DFT results

Q: What does LDA give for the (110) face of coloradoite (HgTe) (4.7 Å slab)?
A: The electron affinity (EA) is 3.4 eV.
Experiment gives HgTe (F-43m) an electron affinity of 5.5 eV.

Task: estimate the r2SCAN result for the (100) HfZrN surface (Pmn21) (6.6 Å slab).
Answer: D(E) averaged from about 0.2 eV below to about 0.2 eV above EF 0.815 states/eV per atom

Task: estimate the PET-OMat-S+D3(BJ) (machine-learned potential) result for the (010) Zn5S2SeTe2 surface (Imm2) (8.2 Å slab).
Answer: γ_surf 0.5 J m-2

Task: estimate the PBEsol result for La substituting for Zr (site 2 of 2) in HfZr3O8 (Amm2) (1 in 6).
Answer: total spin magnetic moment of the cell 0.970 μ_B and maximum spin magnetic moment on a single atom 0.100 μ_B

Q: What does r2SCAN give for an isolated sheet of VSnSe4 (P2/m) (thickness of 2 layers) (remark: doubtful)?
A: The maximum spin magnetic moment on a single atom is 1.332 μ_B.

Q: What does PBEsol give for the (11-20) surface of La2ScAlO6 (R-3) (11.1 Å film)?
A: The calculated energy band gap is 3.8 eV.

Task: estimate the PET-MAD-S 1.6 (machine-learned potential) result for a neutral Ir-on-La antisite defect (16-fold site) in LaIr3 (C2/m) (36-atom simulation cell, Ir-rich chemical potentials).
Answer: formation energy E_f 1.3 eV

Q: What does LDA give for the (100) WCrSi4 surface (Cmmm) (6.6 Å slab) (remark: doubtful)?
A: The D(E) averaged from about 0.2 eV below to about 0.2 eV above EF is 0.746 states/eV per atom.

Q: What does r2SCAN give for Pt-site Au in HfPtSi2 (Pmc21) (doped with 12.5% gold, biaxially strained by -1.2% in the ordered crystal's own (010) plane) (remark: doubtful: the average over energy may be far from the value at the Fermi level itself, and can even change the other way)?
A: The D(E) averaged from about 0.4 eV below to about 0.4 eV above EF is 0.431 states/eV per atom.

Q: What does PBE give for the (11-20) MgPbSSe surface (R3m) (6.1 Å slab)?
A: The calculated energy band gap is 0.8 eV.

Task: estimate the PBE result for ordered PdSe1.75S0.25 (R3).
Answer: D(E) averaged from about 0.4 eV below to about 0.4 eV above EF 0.566 states/eV per atom

Q: What does PBEsol give for a neutral Ge-on-Si antisite defect in Ge5Si (P21) (periodic cell with 24 atoms)?
A: The calculated maximum gap around the Fermi energy is 0.228 eV and the calculated gap between the highest occupied and lowest unoccupied levels is 0.228 eV.

Task: estimate the PET-MAD-S 1.6 (machine-learned potential) result for ThCr2Si2-type BaRh2As2.
Answer: formation energy -1.0 eV per atom

Q: What does PBEsol give for the (110) face of thorite (ThSiO4) (10.1 Å slab)?
A: The IP is 7.1 eV.

Q: What does PET-MAD-S 1.6 (machine-learned potential) give for ordered Sc0.5In0.5N (C2/m)?
A: The lowest optical phonon frequency at Γ (imaginary shown as negative) is 130.7 cm^-1.

Q: What does LDA give for a substitutional Sb atom in Bi-I (12.5% Sb doping) (remark: doubtful)?
A: The D(E) averaged from about 0.4 eV below to about 0.4 eV above EF is 0.239 states/eV per atom.